Computed values

compound & symmetry & system & functional & remark & result \\
\hline
ScGa$_{2}$AlN$_{4}$ (scandium gallium aluminum nitride) & P3m1 & (0001) in-plane biaxial strain of -4.5%, no out-of-plane cell relaxation & GGA-PBEsol & - & energy relative to the unstrained cell 71.95 meV/atom; mean in-plane stress, positive in tension -23.20 GPa \\
Mg$_{2}$Zn$_{2}$SSe$_{3}$ & P3m1 & - & HSE & - & theoretical band gap 2.70 eV \\
HfZr2BC & C2/c & - & r2SCAN+SOC & - & formation energy -0.67 eV/atom \\
InGa$_{2}$N$_{2}$As & Imm2 & (001) biaxial strain, ε = -1.5% & HSE & - & theoretical band gap 0.00 eV \\
SrCa$_{3}$Te$_{2}$S$_{2}$ & Cmmm & - & GGA-PBEsol & without LO-TO splitting & highest zone-center phonon frequency 263 cm-1 \\
CaAlGa$_{3}$O$_{7}$ (calcium aluminum gallium oxide) & P1 & - & GGA-PBEsol & - & static dielectric constant 11.6 \\
NaCaCoH6 & F-43m & - & r²SCAN & - & lowest optical phonon at the zone centre (negative if imaginary) 191.4 cm⁻¹; mean electronic relative permittivity 3.691; long-wavelength refractive index (mean over directions) 1.921; birefringence (extraordinary less ordinary index) 0.000 \\
ordered Ge$_{0.5}$Si$_{5.5}$C & R3m & - & GGA-PBEsol & - & density of states within about 0.4 eV of the Fermi level 0.129 states/eV per atom; shear modulus (Hill average) 56.86 GPa; Young's modulus (Hill average) 143.2 GPa; elastic constant C11 158.9 GPa; elastic constant C12 55.95 GPa; elastic constant C13 58.15 GPa \\